DFT results

At the rev-vdW-DF2 level, the reaction Ti(CH3)Cp2* → Ti(CH3)(Cp)* + (Cp)* on Si/Ti-terminated Ti5Si3(0001) (remark: the program warned about an electronic state; an earlier saddle may be higher) shows a Ti–C distance in the transition state, breaking bond of 2.98 Å, a rigid-slab imaginary frequency at the first-order saddle point, given as a positive number of 114 1/cm, a Bader charge on the adsorbate in the transition state (net) of -0.92 e and a ΔE_ZPE‡ for the forward reaction of 0.08 eV.